Calculated properties

Task: estimate the HSE06 on r2SCAN geometries result for an O atom (bonded to 2 In and 1 Ga; 3.80 Å from the defect) at interstitial H (charge +1; as a hydroxyl; nearest metals In at 2.5 Å, In at 2.5 Å, In at 2.7 Å, Ga at 2.7 Å and Ga at 2.7 Å) in a-In-Ga-O (cation ratio In:Ga = 1:2) (remark: such values missed their lab check; a learned potential made the glass).
Answer: ¹⁷O quadrupole coupling C_Q (eQV_zz/h) 5.47 MHz

Q: What does LAK on r2SCAN geometries give for an O atom (bonded to 1 In and 2 Ga; 2.77 Å from the defect) at interstitial H (charge -1; as H on metal; nearest metals Ga at 1.5 Å, Ga at 2.2 Å, Ga at 2.6 Å, Ga at 3.2 Å and Ga at 3.3 Å) in amorphous In-Ga oxide (In:Ga = 1:5) (remark: such values missed their lab check; a learned potential made the glass; usually not the lowest form at this charge)?
A: The ¹⁷O quadrupole coupling C_Q (eQV_zz/h) is 4.50 MHz.

Q: What does r²SCAN give for an O atom (bonded to 3 In and 1 Ga; to 2 In and 1 Ga without the defect; 3.33 Å from the defect) at interstitial H (charge +1; as a hydroxyl; nearest metals Ga at 2.6 Å, In at 2.7 Å, In at 2.7 Å, Ga at 3.0 Å and Zn at 3.4 Å) in amorphous InGaZnO4 (remark: such values missed their lab check; a learned potential made the glass; includes a lasting rearrangement of the glass)?
A: The ¹⁷O quadrupole coupling C_Q (eQV_zz/h) is 3.58 MHz and the EFG asymmetry parameter η is 0.25.

Q: What does r2SCAN with semicore states give for an O atom (bonded to 2 Ga and 1 Zn at 1.92 to 1.96 Å) in a-Ga-Zn-O (cation ratio Ga:Zn = 5:1) (no defects, quench #4) (remark: such values missed their lab check; a learned potential made the glass; the sign means little, as η is near 1)?
A: The ¹⁷O quadrupole coupling C_Q (eQV_zz/h) is -3.50 MHz.

Task: estimate the LAK on r2SCAN geometries result for an O atom (bonded to 1 In, 2 Ga and 1 Zn; 3.10 Å from the defect) at interstitial H (charge -1; as a hydroxyl; nearest metals Ga at 2.6 Å, Ga at 2.6 Å, Ga at 2.8 Å, Ga at 3.4 Å and Zn at 3.4 Å) in In-Ga-Zn oxide (amorphous, 2:3:1 metal atomic ratio) (remark: such values missed their lab check; a learned potential made the glass; it may ionize in a larger cell; metals trap two of the electrons, and in HSE06 such forms are almost never as stable as charge +1).
Answer: ¹⁷O quadrupole coupling C_Q (eQV_zz/h) -2.30 MHz

Q: What does HSE06 on r2SCAN geometries give for an O atom (bonded to 1 Ga and 3 Zn; 3.28 Å from the defect) at an O vacancy holding one H (charge -1; as H on metal; the missing O was bonded to 1 Ga and 3 Zn; nearest metals Zn at 1.7 Å, Zn at 1.9 Å, Ga at 2.2 Å, Zn at 2.6 Å and Ga at 3.2 Å) in a-Ga-Zn-O (cation ratio Ga:Zn = 1:1) (remark: such values missed their lab check; a learned potential made the glass; metals trap two of the electrons; the sign means little, as η is near 1)?
A: The ¹⁷O quadrupole coupling C_Q (eQV_zz/h) is -1.72 MHz.

Task: estimate the r²SCAN result for an O atom (bonded to 3 In and 1 Zn; 3.53 Å from the defect) at an O vacancy (charge +2; the missing O was bonded to 1 In, 1 Ga and 2 Zn; nearest metals Ga at 2.3 Å, Zn at 2.3 Å, Zn at 2.5 Å, In at 2.6 Å and Zn at 3.1 Å) in In-Ga-Zn oxide (amorphous, 3:2:1 metal atomic ratio) (remark: such values missed their lab check; a learned potential made the glass).
Answer: ¹⁷O quadrupole coupling C_Q (eQV_zz/h) -3.26 MHz and EFG asymmetry parameter η 0.17

Q: What does HSE06 on r2SCAN geometries give for an O atom (bonded to 3 In and 1 Ga; 3.54 Å from the defect) at an O vacancy (charge +2; the missing O was bonded to 2 In and 2 Ga; nearest metals Ga at 2.3 Å, Ga at 2.3 Å, In at 2.4 Å, In at 2.4 Å and In at 3.6 Å) in a-In-Ga-O (cation ratio In:Ga = 2:1) (remark: such values missed their lab check; a learned potential made the glass)?
A: The ¹⁷O quadrupole coupling C_Q (eQV_zz/h) is 2.58 MHz.

Q: What does HSE06 on r2SCAN geometries give for an O atom (bonded to 2 In and 2 Zn; 2.70 Å from the defect) at interstitial H (charge -1; as H on metal; nearest metals Zn at 1.7 Å, Zn at 1.9 Å, In at 2.3 Å, Zn at 2.5 Å and Zn at 3.1 Å) in In-Ga-Zn oxide (amorphous, 5:1:6 metal atomic ratio) (remark: such values missed their lab check; a learned potential made the glass; usually not the lowest form at this charge; includes a lasting rearrangement of the glass)?
A: The ¹⁷O quadrupole coupling C_Q (eQV_zz/h) is 5.87 MHz.

Task: estimate the LAK on r2SCAN geometries result for an O atom (bonded to 2 In and 1 Ga; 3.30 Å from the defect) at an O vacancy with one H 2.1 Å away (charge -1; as H on metal; the missing O was bonded to 3 Ga; the metals nearest to the vacant site are Ga at 1.7 Å, In at 1.7 Å, Ga at 2.7 Å, Ga at 3.3 Å and Ga at 3.4 Å) in amorphous In-Ga oxide (In:Ga = 1:1) (remark: such values missed their lab check; a learned potential made the glass; metals trap two of the electrons, and in HSE06 such forms are almost never as stable as charge +1; includes a lasting rearrangement of the glass).
Answer: ¹⁷O quadrupole coupling C_Q (eQV_zz/h) 4.18 MHz

Task: estimate the r²SCAN result for an O atom (bonded to 1 In and 2 Zn; to 1 In and 3 Zn without the defect; 3.58 Å from the defect) at interstitial H (charge +1; as a hydroxyl; nearest metals In at 2.6 Å, In at 2.7 Å, In at 3.0 Å, In at 3.1 Å and In at 3.1 Å) in a-In-Zn-O (cation ratio In:Zn = 2:1) (remark: such values missed their lab check; a learned potential made the glass; includes a lasting rearrangement of the glass).
Answer: ¹⁷O quadrupole coupling C_Q (eQV_zz/h) 3.28 MHz and EFG asymmetry parameter η 0.57

Task: estimate the LAK on r2SCAN geometries result for an O atom (bonded to 1 In and 3 Zn at 1.92 to 2.32 Å) in In-Ga-Zn oxide (amorphous, 5:1:3 metal atomic ratio) (no defects, quench #5) (remark: such values missed their lab check; a learned potential made the glass).
Answer: ¹⁷O quadrupole coupling C_Q (eQV_zz/h) -0.61 MHz

Q: What does r2SCAN with semicore states give for an O atom (bonded to 3 Ga at 1.88 Å) in amorphous Ga-Zn oxide (Ga:Zn = 2:1) (defect-free, quenched sample 3) (remark: such values missed their lab check; a learned potential made the glass)?
A: The ¹⁷O quadrupole coupling C_Q (eQV_zz/h) is 5.84 MHz.

Q: What does LAK on r2SCAN geometries give for an O atom (bonded to 3 Ga; 2.62 Å from the defect) at an O vacancy holding one H (charge -1; as H on metal; the missing O was bonded to 2 Ga and 1 Zn; nearest metals Ga at 1.3 Å, Ga at 1.7 Å, Zn at 2.1 Å, Ga at 3.0 Å and Ga at 3.5 Å) in In-Ga-Zn oxide (amorphous, 1:4:1 metal atomic ratio) (remark: such values missed their lab check; a learned potential made the glass; metals trap two of the electrons, and in HSE06 such forms are almost never as stable as charge +1)?
A: The ¹⁷O quadrupole coupling C_Q (eQV_zz/h) is 5.04 MHz.

Task: estimate the HSE06 on r2SCAN geometries result for an O atom (bonded to 3 In and 1 Zn; 3.72 Å from the defect) at an O vacancy holding one H (charge -1; as H on metal; the missing O was bonded to 1 In and 2 Zn; nearest metals Zn at 1.7 Å, Zn at 1.9 Å, In at 2.3 Å, Ga at 3.3 Å and Ga at 3.7 Å) in amorphous In-Ga-Zn oxide (In:Ga:Zn = 1:2:1) (remark: such values missed their lab check; a learned potential made the glass; metals trap two of the electrons, and in HSE06 such forms are almost never as stable as charge +1).
Answer: ¹⁷O quadrupole coupling C_Q (eQV_zz/h) -2.27 MHz

Q: What does LAK on r2SCAN geometries give for an O atom (bonded to 3 In; 2.52 Å from the defect) at interstitial H (charge -1; as H on metal; nearest metals In at 1.7 Å, In at 1.8 Å, In at 2.7 Å, Zn at 3.4 Å and Zn at 3.6 Å) in a-In-Zn-O (cation ratio In:Zn = 5:1) (remark: such values missed their lab check; a learned potential made the glass; usually not the lowest form at this charge)?
A: The ¹⁷O quadrupole coupling C_Q (eQV_zz/h) is 4.13 MHz.